With r2SCAN, we obtain for rhombohedral LaMnCo2 (R-3m) a dip position in the reflection spectrum of 410 nm and a dip reflectance of 43 %.
With r2SCAN, we obtain for AgHfGeO5 (C2/c) an antiferromagnetic ordering temperature of 7.3 K, a mean-field ordering temperature of 22 K and a Weiss temperature of -19 K.
With r²SCAN+rVV10, we obtain for orthorhombic K2SrZnBi2 (Pmc21) a NN Zn–Bi separation of 2.90 Å, a NN K–Bi separation of 3.37 Å and a NN Sr–Bi separation of 3.39 Å.
Calculations on vacancy-ordered double perovskite Rb2PdBr6 with r²SCAN+rVV10 yield a formation enthalpy of -1.1 eV per atom.